Computed values

formula; space group; system; method; ionization potential [eV]
ordered Sc0.75In0.25N(110); No. 123; film 4.6 angstroms in thickness; HSE06+D3(BJ)-ATM; 4.3